Crystal, Case, Functional, Remark, Result
the aqueous cleavage of the Si-Si bond of SiH2-SiH2 in the ring SiH2(SiH2)3 (a cluster model of amorphous silicon) by F⁻, "3 further explicit waters, etchant at 1 mol/L, associative path", r2SCAN-D4/SMD//B3LYP-D4, "this method missed its lab check; no saddle was found, so a constrained structure stands in for it", "TS3 free energy referenced to the free reactants (Si-O bond making, 25 °C) 42.0 kJ mol⁻¹"
reaction of the F⁻ anion with the silicon nitride model compound Si(NH2)F2-NH2 to break the Si–N bond under aqueous conditions, "3 further explicit waters, etchant at 1 mol/L, associative path", DLPNO-CCSD(T)/CBS//B3LYP-D4 plus ωB97M-V/SMD solvation, "this method missed its lab check; in ωB97M-V/SMD it lies below a neighboring minimum, so is no barrier from that side", Gibbs energy ΔG of transition state 3 (involving 2 hydrogen transfers) at 25 °C referenced to the reactants at infinite separation 32.7 kJ mol⁻¹
the aqueous cleavage of the Ge-O bond of GeF3-OGe(OH)3 (a cluster model of GeO2) by HF, "3 further explicit waters, etchant at 1 mol/L, associative path", LC-ωPBE-D3(BJ)/SMD//B3LYP-D4, "this method missed its lab check; in ωB97M-V/SMD it lies below a neighboring minimum, so is no barrier from that side", "Gibbs energy ΔG of transition state 3 (hydrogen transfer step) with respect to infinitely separated reactants at 25 °C -46.6 kJ mol⁻¹; ΔG(TS4) vs. separated reactants (H transfer, 25 °C) -39.9 kJ mol⁻¹"
H3PO4-assisted hydrolysis of the Si–O bond in the SiO2 cluster model Si(OSiH3)2Cl-OSiH3 in aqueous solution, "3 further explicit waters, etchant at 1 mol/L, associative path", LC-ωPBE-D3(BJ)/SMD//B3LYP-D4, "this method missed its lab check; in ωB97M-V/SMD it lies below a neighboring minimum, so is no barrier from that side", Gibbs energy ΔG of transition state 3 (involving 2 hydrogen transfers) at 25 °C referenced to the reactants at infinite separation 57.5 kJ mol⁻¹; ΔG‡ of TS4 (Si–O bond scission) measured from the separated reactants at 25 °C 57.2 kJ mol⁻¹
water-induced splitting of the Si–N linkage of Si(NH2)F2-NHSiH3 (a molecular model of silicon nitride) in aqueous media, "3 further explicit waters, in pure water, associative path", DLPNO-CCSD(T)/CBS//B3LYP-D4 plus ωB97M-V/SMD solvation, "this method missed its lab check; in ωB97M-V/SMD it lies below a neighboring minimum, so is no barrier from that side", Gibbs energy ΔG of transition state 3 (involving 2 hydrogen transfers) at 25 °C referenced to the reactants at infinite separation 43.8 kJ mol⁻¹
OH⁻-induced rupture of the Si–Si bond in the model SiGe cluster SiH(GeH3)(SiH3)-SiH3 in water, "3 further explicit waters, etchant at 1 mol/L, associative path", LC-ωPBE-D3(BJ)/SMD//B3LYP-D4, "this method missed its lab check; in ωB97M-V/SMD it lies below a neighboring minimum, so is no barrier from that side", Gibbs energy ΔG of transition state 3 (hydrogen transfer step) with respect to infinitely separated reactants at 25 °C 62.1 kJ mol⁻¹
aqueous reaction of OH⁻ and N(CH3)4⁺ with Si(OH)3-NH2 (a model cluster for Si3N4) that breaks the Si–N bond, "3 further explicit waters, etchant at 1 mol/L, its parts already together, associative path", ωB97M-V/SMD//B3LYP-D4, "this method missed its lab check; in ωB97M-V/SMD it lies below a neighboring minimum, so is no barrier from that side", Gibbs energy ΔG of transition state 3 (hydrogen transfer step) with respect to infinitely separated reactants at 25 °C -4.7 kJ mol⁻¹; ΔG‡ of TS4 (Si–N bond scission) measured from the separated reactants at 25 °C -12.3 kJ mol⁻¹
aqueous cleavage of the Si-O bond of SiF3-OSi(CH3)3 (a cluster model of a silylated oxide or low-k film) by H3PO4, "3 further explicit waters, etchant at 1 mol/L, associative path", r2SCAN-D4/SMD//B3LYP-D4, "this method missed its lab check; in ωB97M-V/SMD it lies below a neighboring minimum, so is no barrier from that side", Gibbs energy ΔG of transition state 3 (hydrogen transfer step) with respect to infinitely separated reactants at 25 °C 18.4 kJ mol⁻¹
attack of H3PO4 on Si(OH)3-OSn(OH)3 (a cluster representing tin silicate) that breaks the Si–O bond in water, "3 further explicit waters, etchant at 1 mol/L, associative path", ωB97M-V/C-PCM//B3LYP-D4, "this method missed its lab check; in ωB97M-V/SMD it lies below a neighboring minimum, so is no barrier from that side; includes the metal's uptake of water; the metal may hold too few waters; forms with a further bridge, which can be much lower, were left out", "Gibbs energy ΔG of transition state 3 (hydrogen transfer step) with respect to infinitely separated reactants at 25 °C 7.6 kJ mol⁻¹; ΔG(TS4) vs. separated reactants (H transfer, 25 °C) 4.4 kJ mol⁻¹; Gibbs free energy of the fifth transition state (Si–O bond cleavage) relative to the separated reactants at 25 °C -1.9 kJ mol⁻¹"
"silicon nitride wet-etch step in which water, aided by H3PO4, cleaves the Si-N bond of the model cluster Si(NH2)3-NH2 in aqueous solution", "3 further explicit waters, etchant at 1 mol/L, associative path", ωB97M-V/SMD//B3LYP-D4, "this method missed its lab check; in ωB97M-V/SMD it lies below a neighboring minimum, so is no barrier from that side", Gibbs energy ΔG of transition state 3 (involving 2 hydrogen transfers) at 25 °C referenced to the reactants at infinite separation -17.6 kJ mol⁻¹
aqueous etching reaction in which HF acts with H3PO4 to split the Si–N bond of Si(NH2)2(OH)-NHSiH3 (a model cluster for Si3N4), "3 further explicit waters, etchant at 1 mol/L, its parts already together, associative path", LC-ωPBE-D3(BJ)/SMD//B3LYP-D4, "this method missed its lab check; in ωB97M-V/SMD it lies below a neighboring minimum, so is no barrier from that side", Gibbs energy ΔG of transition state 3 (involving 2 hydrogen transfers) at 25 °C referenced to the reactants at infinite separation -82.0 kJ mol⁻¹
Si–O bond cleavage in SiF3-OSi(OH)3 (a cluster model of SiO2) by NH3 in aqueous solution, "3 further explicit waters, etchant at 1 mol/L, associative path", ωB97M-V/C-PCM//B3LYP-D4, "this method missed its lab check; in ωB97M-V/SMD it lies below a neighboring minimum, so is no barrier from that side", "Gibbs energy ΔG of transition state 3 (involving 2 hydrogen transfers) at 25 °C referenced to the reactants at infinite separation 19.0 kJ mol⁻¹; ΔG(TS4) vs. separated reactants (H transfer, 25 °C) 12.8 kJ mol⁻¹"
aqueous cleavage of the Si-N bond of Si(NHSiH3)2F-NHSiH3 (a cluster model of silicon nitride) by NH2OH (by its O), "3 further explicit waters, etchant at 1 mol/L, associative path", ωB97M-V/C-PCM//B3LYP-D4, this method missed its lab check, "TS3 free energy vs. free reactants (Si-N bond rupture, 25 °C) 44.9 kJ mol⁻¹; product-complex free energy at 25 °C, referenced to the free reactants 1.6 kJ mol⁻¹"
Y–O bond cleavage in Y(OH)F(H2O)-OY(OH)2(H2O) (a cluster model of Y2O3) by H3PO4 in aqueous solution, "3 further explicit waters, etchant at 1 mol/L, a path on which the metal first binds the new group", PBE0-D3(BJ)/SMD//B3LYP-D4, "this method missed its lab check; in ωB97M-V/SMD it lies below a neighboring minimum, so is no barrier from that side; includes the metal's uptake of water; the metal may hold too few waters; forms with a further bridge, which can be much lower, were left out", Gibbs energy ΔG of transition state 3 (hydrogen transfer step) with respect to infinitely separated reactants at 25 °C -130.8 kJ mol⁻¹
Si–Si bond scission by HF2⁻ in water for the silicon model cluster Si(SiH3)2(OH)–SiH3, "1 further explicit water, etchant at 1 mol/L, associative path", ωB97M-V/SMD//B3LYP-D4, "this method missed its lab check; in ωB97M-V/SMD it lies below a neighboring minimum, so is no barrier from that side; with so few waters the separated reactants lie too high, so the etchant seems too reactive", Gibbs energy ΔG of transition state 3 (hydrogen transfer step) with respect to infinitely separated reactants at 25 °C 59.9 kJ mol⁻¹
Hf–O scission reaction between HCl and a water-solvated hafnium silicate cluster (Hf(OH)3-OSi(OH)3), "3 further explicit waters, etchant at 1 mol/L, its parts already together, a path on which the metal first binds the new group", LC-ωPBE-D3(BJ)/SMD//B3LYP-D4, "this method missed its lab check; no saddle was found, so a constrained structure stands in for it; includes the metal's uptake of water; the metal may hold too few waters; forms with a further bridge, which can be much lower, were left out", "TS3 free energy vs. free reactants (Hf-O bond rupture, 25 °C) -13.3 kJ mol⁻¹"
Si–Si bond scission by HF2⁻ in water for the silicon model cluster SiH2(SiH3)–SiH3, "3 further explicit waters, etchant at 1 mol/L, associative path", ωB97M-V/C-PCM//B3LYP-D4, "this method missed its lab check; in ωB97M-V/SMD it lies below a neighboring minimum, so is no barrier from that side", "ΔG‡ of TS3 for Si–F formation with H transfer at 25 °C, measured from the separated reactants 103.6 kJ mol⁻¹"
aqueous cleavage of the Si-Ge bond of Si(OSiH3)2(GeH3)-GeH3 (a cluster model of SiGe under its native oxide) by HF, "3 further explicit waters, etchant at 1 mol/L, associative path", ωB97M-V/C-PCM//B3LYP-D4, "this method missed its lab check; in ωB97M-V/SMD it lies below a neighboring minimum, so is no barrier from that side", Gibbs energy ΔG of transition state 3 (hydrogen transfer step) with respect to infinitely separated reactants at 25 °C 39.8 kJ mol⁻¹
hydrolytic cleavage of the germanium–oxygen bond of the GeO2 model compound GeCl3-OGeH3 by H2O in an aqueous medium, "3 further explicit waters, in pure water, associative path", ωB97M-V/C-PCM//B3LYP-D4, "this method missed its lab check; in ωB97M-V/SMD it lies below a neighboring minimum, so is no barrier from that side", Gibbs energy ΔG of transition state 3 (hydrogen transfer step) with respect to infinitely separated reactants at 25 °C 23.7 kJ mol⁻¹
the aqueous cleavage of the Si-N bond of Si(NH2)2F-NH2 (a cluster model of silicon nitride) by water (helped by H3PO4), "3 further explicit waters, etchant at 1 mol/L, associative path", r2SCAN-D4/SMD//B3LYP-D4, this method missed its lab check, "Gibbs energy ΔG of transition state 3 (involving 2 hydrogen transfers) at 25 °C referenced to the reactants at infinite separation -57.7 kJ mol⁻¹; free energy ΔG of the fourth reaction intermediate referenced to infinitely separated reactants (adduct, 25 °C) -59.3 kJ mol⁻¹; Gibbs energy of the fourth transition state relative to the separated reactants (Si-O forms and H transfer, 25 °C) -34.7 kJ/mol; G(fifth intermediate, adduct) − G(separated reactants) at 25 °C -112.8 kJ mol⁻¹; Gibbs free energy of the fifth transition state (Si–N bond cleavage) relative to the separated reactants at 25 °C -73.3 kJ mol⁻¹; product-complex free energy at 25 °C, referenced to the free reactants -119.8 kJ mol⁻¹"
hydrolytic Ge–Si cleavage facilitated by aqueous F⁻ in a Ge(SiH3)(OH)2-SiH3 cluster representing SiGe, "3 further explicit waters, etchant at 1 mol/L, associative path", ωB97M-V/SMD//B3LYP-D4, "this method missed its lab check; in ωB97M-V/SMD it lies below a neighboring minimum, so is no barrier from that side", Gibbs energy ΔG of transition state 3 (involving 2 hydrogen transfers) at 25 °C referenced to the reactants at infinite separation 125.1 kJ mol⁻¹
Si–O bond cleavage in Si(OH)3-OSiH3 (a cluster model of SiO2) by HF in aqueous solution, "6 further explicit waters, etchant at 1 mol/L, associative path", LC-ωPBE-D3(BJ)/SMD//B3LYP-D4, "this method missed its lab check; in ωB97M-V/SMD it lies below a neighboring minimum, so is no barrier from that side", "TS3 free energy vs. free reactants (Si-O bond rupture, 25 °C) 47.8 kJ mol⁻¹"
cleavage of the Si–O bond in SiF3-OH by aqueous H3PO4, "3 further explicit waters, etchant at 1 mol/L, associative path", ωB97M-V/C-PCM//B3LYP-D4, "this method missed its lab check; in ωB97M-V/SMD it lies below a neighboring minimum, so is no barrier from that side", Gibbs energy ΔG of transition state 3 (hydrogen transfer step) with respect to infinitely separated reactants at 25 °C 18.3 kJ mol⁻¹
aqueous cleavage of the Si-O bond of Si(CH=CH2)(OH)2-OSiH3 (a cluster model of a low-k film or a silane's monolayer) by HF with H3O⁺, "3 further explicit waters, etchant at 1 mol/L, its parts already together, associative path", LC-ωPBE-D3(BJ)/SMD//B3LYP-D4, "this method missed its lab check; in ωB97M-V/SMD it lies below a neighboring minimum, so is no barrier from that side", "TS3 free energy vs. free reactants (Si-O bond rupture, 25 °C) 46.1 kJ mol⁻¹"
reaction of SiH3-OH with the HF2⁻ ion in water that breaks the Si-O bond, "3 further explicit waters, etchant at 1 mol/L, associative path", ωB97M-V/C-PCM//B3LYP-D4, "this method missed its lab check; no saddle was found, so a constrained structure stands in for it", "TS3 free energy vs. free reactants (Si-O bond rupture, 25 °C) 35.7 kJ mol⁻¹"
"aqueous cleavage of the Si-O bond of SiF-O at a corner of the cage Si4O6, whose other corners bear H (a cluster model of SiO2) by HF2⁻", "3 further explicit waters, etchant at 1 mol/L, associative path", PBE0-D3(BJ)/SMD//B3LYP-D4, "this method missed its lab check; in ωB97M-V/SMD it lies below a neighboring minimum, so is no barrier from that side", "G_rel of the 3rd TS (Si–O bond scission with H transfer, T = 25 °C, zero at isolated reactants) -32.2 kJ mol⁻¹"
Ga–P bond cleavage in Ga(OH)2(H2O)-PH2 (a cluster model of GaP) by H3PO4 in aqueous solution, "3 further explicit waters, etchant at 1 mol/L, a path on which the metal first binds the new group", ωB97M-V/C-PCM//B3LYP-D4, "this method missed its lab check; in ωB97M-V/SMD it lies below a neighboring minimum, so is no barrier from that side; includes the metal's uptake of water; the metal may hold too few waters", "TS3 free energy vs. free reactants (Ga-P bond rupture, 25 °C) -34.4 kJ mol⁻¹"
Si-Si bond cleavage in SiH2(OH)-SiH2OH (a cluster model of silicon) by F⁻ in aqueous solution, "3 further explicit waters, etchant at 1 mol/L, associative path", ωB97M-V/SMD//B3LYP-D4, "this method missed its lab check; in ωB97M-V/SMD it lies below a neighboring minimum, so is no barrier from that side", Gibbs energy ΔG of transition state 3 (hydrogen transfer step) with respect to infinitely separated reactants at 25 °C 48.1 kJ mol⁻¹
acid-mediated (H3O⁺) hydrolytic rupture of the Si–O bond in the oxidized-SiGe model compound SiF3-OGe(OH)3 in water, "3 further explicit waters, etchant at 1 mol/L, associative path", ωB97M-V/C-PCM//B3LYP-D4, "this method missed its lab check; in ωB97M-V/SMD it lies below a neighboring minimum, so is no barrier from that side; probably too high, as the hydronium must stay beside the bond", Gibbs energy ΔG of transition state 3 (hydrogen transfer step) with respect to infinitely separated reactants at 25 °C 63.9 kJ mol⁻¹
HF2⁻-induced splitting of Si(OH)F2-OSi(OH)3 (SiO2 model cluster) at its Si–O bond under aqueous conditions, "3 further explicit waters, etchant at 1 mol/L, associative path", r2SCAN-D4/SMD//B3LYP-D4, "this method missed its lab check; in ωB97M-V/SMD it lies below a neighboring minimum, so is no barrier from that side", Gibbs energy ΔG of transition state 3 (hydrogen transfer step) with respect to infinitely separated reactants at 25 °C -16.7 kJ mol⁻¹; ΔG‡ of TS4 (Si–O bond scission) measured from the separated reactants at 25 °C -13.5 kJ mol⁻¹
combined attack of HF and H3O⁺ on a Si(OSiH3)2(OH)-OSiH3 cluster representing SiO2 with Si–O bond rupture in aqueous medium, "3 further explicit waters, etchant at 1 mol/L, its parts already together, associative path", DLPNO-CCSD(T)/CBS//B3LYP-D4 plus ωB97M-V/SMD solvation, "this method missed its lab check; in ωB97M-V/SMD it lies below a neighboring minimum, so is no barrier from that side", "TS3 free energy vs. free reactants (Si-O bond rupture, 25 °C) 40.3 kJ mol⁻¹"
Si–Si bond scission by H2F3⁻ in water for the silicon model cluster Si(SiH3)2(OH)–SiH3, "3 further explicit waters, etchant at 1 mol/L, associative path", ωB97M-V/C-PCM//B3LYP-D4, "this method missed its lab check; in ωB97M-V/SMD it lies below a neighboring minimum, so is no barrier from that side", "ΔG(separated reactants → TS3, 25 °C) for Si–F formation coupled with 5 H transfers 73.7 kJ mol⁻¹"